K2Na2CuPdS4 (Cm) was studied in r²SCAN, where its mean bond length at the Pd site for 4-fold coordination equals 2.367 Å and its mean bond length at the Cu site for 4-fold coordination equals 2.348 Å.

Within r²SCAN, Ba2Ag3PdZn4 (C222) is found to have a mean bond length at the Pd site for 4-fold coordination of 2.584 Å.

PdNiK4Te4 (C2/m) was studied in r²SCAN, where its mean bond length at the Pd site for 4-fold coordination equals 2.665 Å and its mean bond length at the Ni site for 4-fold coordination equals 2.544 Å.